{"compound": "(110)-oriented Hf2 Mg1 Zr1 surface", "space_group": "P4mm", "system": "4.4 Å thick", "method": "DFT-r2SCAN", "mean distance to the nearest neighbour [Å]": 2.948, "distance between the film's outermost nuclei [Å]": 2.046, "shortest distance between two atoms [Å]": 2.928}
{"compound": "(001)-oriented Mo2 O6 V1 surface", "space_group": "P42/mnm", "system": "8.3 Å thick", "method": "DFT-r2SCAN", "remark": "doubtful", "mean distance to the nearest neighbour [Å]": 1.901}
{"compound": "(11-20)-oriented Cu6 Hf1 Zr1 surface", "space_group": "R-3", "system": "11.1 Å thick", "method": "DFT-r2SCAN", "mean distance to the nearest neighbour [Å]": 2.477, "distance between the film's outermost nuclei [Å]": 9.870, "shortest distance between two atoms [Å]": 2.390}
{"compound": "(110)-oriented Al1 In4 Ti5 surface", "space_group": "P4/mmm", "system": "8.3 Å thick", "method": "DFT-r2SCAN", "mean distance to the nearest neighbour [Å]": 2.866, "distance between the film's outermost nuclei [Å]": 6.678, "shortest distance between two atoms [Å]": 2.725}
{"compound": "GdNbO4", "space_group": "I41/a", "system": "(001) surface, 5.5 Å film", "method": "DFT-PBEsol", "mean distance to the nearest neighbour [Å]": 1.920, "distance between the film's outermost nuclei [Å]": 4.551, "shortest distance between two atoms [Å]": 1.828}
{"compound": "Bi3 S4", "space_group": "R-3m", "system": "two-dimensional structure, layer count 1", "method": "r2SCAN+D3(BJ)", "mean distance to the nearest neighbour [Å]": 2.780, "height between the outermost atoms [Å]": 9.439, "lattice constant a [Å]": 4.171}
{"compound": "(11-20)-oriented Bi1 Lu1 O2 surface", "space_group": "R-3m", "system": "6.8 Å thick", "method": "DFT-r2SCAN", "mean distance to the nearest neighbour [Å]": 2.173, "distance between the film's outermost nuclei [Å]": 4.856, "shortest distance between two atoms [Å]": 2.089}
{"compound": "(100)-oriented Ruddlesden-Popper Rb3Cd2Cl7 surface", "system": "7.8 Å thick", "method": "DFT-HSE06", "mean distance to the nearest neighbour [Å]": 2.776, "distance between the film's outermost nuclei [Å]": 7.209, "shortest distance between two atoms [Å]": 2.538}
{"compound": "(11-20)-oriented Cr1 Fr1 Se2 surface", "space_group": "R3m", "system": "5.8 Å thick", "method": "DFT-r2SCAN", "mean distance to the nearest neighbour [Å]": 2.762, "distance between the film's outermost nuclei [Å]": 5.537, "shortest distance between two atoms [Å]": 2.420}
{"compound": "NaLiTe", "space_group": "Pnma", "system": "(010) surface, 9.1 Å film", "method": "DFT-HSE06", "mean distance to the nearest neighbour [Å]": 2.826, "distance between the film's outermost nuclei [Å]": 6.900, "shortest distance between two atoms [Å]": 2.699}
{"compound": "RbO2F2", "space_group": "C2/m", "system": "(100) surface, 13.3 Å film", "method": "DFT-PBEsol", "mean distance to the nearest neighbour [Å]": 1.802, "distance between the film's outermost nuclei [Å]": 10.76, "shortest distance between two atoms [Å]": 1.174}
{"compound": "(10-10)-oriented In3 Mg3 Ni1 Rh2 surface", "space_group": "P-62m", "system": "13.1 Å thick", "method": "DFT-r2SCAN", "mean distance to the nearest neighbour [Å]": 2.679, "distance between the film's outermost nuclei [Å]": 11.58, "shortest distance between two atoms [Å]": 2.634}
{"compound": "(11-20)-oriented Ba1 O2 Sr1 surface", "space_group": "P-6m2", "system": "5.5 Å thick", "method": "DFT-r2SCAN", "mean distance to the nearest neighbour [Å]": 2.406, "distance between the film's outermost nuclei [Å]": 3.933, "shortest distance between two atoms [Å]": 2.352}
{"compound": "YNiAl3", "space_group": "Pnma", "system": "(001) surface, 21.1 Å film", "method": "DFT-r2SCAN", "mean distance to the nearest neighbour [Å]": 2.512, "distance between the film's outermost nuclei [Å]": 20.50, "shortest distance between two atoms [Å]": 2.297}
{"compound": "(010)-oriented Ba1 Mg5 Pt2 surface", "space_group": "Immm", "system": "12.2 Å thick", "method": "DFT-r2SCAN", "mean distance to the nearest neighbour [Å]": 2.753, "distance between the film's outermost nuclei [Å]": 10.92, "shortest distance between two atoms [Å]": 2.568}
{"compound": "(010)-oriented In2 P1 Sb1 surface", "space_group": "Ima2", "system": "11.0 Å thick", "method": "DFT-r2SCAN", "mean distance to the nearest neighbour [Å]": 2.622, "distance between the film's outermost nuclei [Å]": 9.604, "shortest distance between two atoms [Å]": 2.527}
{"compound": "(11-20)-oriented Nb3 Pd1 S6 surface", "space_group": "R-3", "system": "8.7 Å thick", "method": "DFT-r2SCAN", "mean distance to the nearest neighbour [Å]": 2.390, "distance between the film's outermost nuclei [Å]": 8.428, "shortest distance between two atoms [Å]": 2.310}
{"compound": "(110)-oriented Ag1 Bi3 Br2 O4 surface", "space_group": "Amm2", "system": "5.9 Å thick", "method": "DFT-PBEsol", "mean distance to the nearest neighbour [Å]": 2.287, "distance between the film's outermost nuclei [Å]": 5.036, "shortest distance between two atoms [Å]": 2.085}
{"compound": "PdAs2O6", "space_group": "P-31m", "system": "(11-20) surface, 4.9 Å film", "method": "DFT-r2SCAN", "mean distance to the nearest neighbour [Å]": 1.777, "distance between the film's outermost nuclei [Å]": 4.646, "shortest distance between two atoms [Å]": 1.690}
{"compound": "Co4PdAl5", "space_group": "P4/mmm", "system": "(101) surface, 11.0 Å film", "method": "DFT-r2SCAN", "mean distance to the nearest neighbour [Å]": 2.455, "distance between the film's outermost nuclei [Å]": 10.62, "shortest distance between two atoms [Å]": 2.377}
{"compound": "(110)-oriented pyrite-type PbO2 surface", "space_group": "Pa-3", "system": "3.8 Å thick", "method": "DFT-PBEsol", "mean distance to the nearest neighbour [Å]": 2.073, "distance between the film's outermost nuclei [Å]": 2.960, "shortest distance between two atoms [Å]": 2.039}
{"compound": "(100)-oriented Hg5 Mn2 surface", "space_group": "P4/mbm", "system": "9.7 Å thick", "method": "DFT-r2SCAN", "mean distance to the nearest neighbour [Å]": 2.849, "distance between the film's outermost nuclei [Å]": 9.270, "shortest distance between two atoms [Å]": 2.781}
{"compound": "Au2 Ca1 In2", "system": "thin (100)-oriented layer, ca. 9 Å thick, in the ordered crystal's own setting, outermost In sites occupied by Sn", "method": "DFT-PBEsol", "mean distance to the nearest neighbour [Å]": 2.811, "height between the outermost atoms [Å]": 6.949, "distance from a replaced site to the nearest atom of the rest of the film [Å]": 2.770}
{"compound": "Au5 Ga2 Zn2", "system": "thin (001)-oriented layer, ca. 10 Å thick, in the ordered crystal's own setting, outermost Au sites occupied by Cu", "method": "DFT-PBEsol", "mean distance to the nearest neighbour [Å]": 2.503, "height between the outermost atoms [Å]": 8.372, "distance from a replaced site to the nearest atom of the rest of the film [Å]": 2.417}
{"compound": "(010)-oriented Cd1 Se2 Te2 Zn3 surface", "space_group": "Cm", "system": "8.4 Å thick", "method": "DFT-HSE06", "mean distance to the nearest neighbour [Å]": 2.495, "distance between the film's outermost nuclei [Å]": 7.175, "shortest distance between two atoms [Å]": 2.382}
{"compound": "As1 Br1 S1", "space_group": "P21/m", "system": "two-dimensional structure, layer count 3", "method": "HSE06+D3", "mean distance to the nearest neighbour [Å]": 2.433, "height between the outermost atoms [Å]": 16.38, "mean spacing of the layers [Å]": 6.411}
{"compound": "(10-10)-oriented Pt2 Ru1 Sc3 surface", "space_group": "P-3m1", "system": "11.8 Å thick", "method": "DFT-r2SCAN", "mean distance to the nearest neighbour [Å]": 2.703, "distance between the film's outermost nuclei [Å]": 10.52, "shortest distance between two atoms [Å]": 2.586}
{"compound": "(11-20)-oriented Ca3 La2 surface", "space_group": "R-3m", "system": "5.6 Å thick", "method": "DFT-r2SCAN", "mean distance to the nearest neighbour [Å]": 3.548, "distance between the film's outermost nuclei [Å]": 3.796, "shortest distance between two atoms [Å]": 3.132}
{"compound": "(0001)-oriented Al4 Co1 Ir2 surface", "space_group": "R-3m", "system": "19.9 Å thick", "method": "DFT-r2SCAN", "mean distance to the nearest neighbour [Å]": 2.490, "distance between the film's outermost nuclei [Å]": 18.13, "shortest distance between two atoms [Å]": 2.473}
{"compound": "P1 Se2 Ti2", "space_group": "R-3m", "system": "two-dimensional structure, layer count 2", "method": "r2SCAN+D3(BJ)", "mean distance to the nearest neighbour [Å]": 2.502, "height between the outermost atoms [Å]": 14.87, "mean spacing of the layers [Å]": 8.926}
{"compound": "(11-20)-oriented Ag1 Bi2 Pt1 surface", "space_group": "P-3m1", "system": "8.9 Å thick", "method": "DFT-r2SCAN", "mean distance to the nearest neighbour [Å]": 2.781, "distance between the film's outermost nuclei [Å]": 6.857, "shortest distance between two atoms [Å]": 2.733}
{"compound": "(110)-oriented Co2 Ge1 Ru1 Si2 surface", "space_group": "P4mm", "system": "4.1 Å thick", "method": "DFT-PBEsol", "mean distance to the nearest neighbour [Å]": 2.375, "distance between the film's outermost nuclei [Å]": 2.281, "shortest distance between two atoms [Å]": 2.325}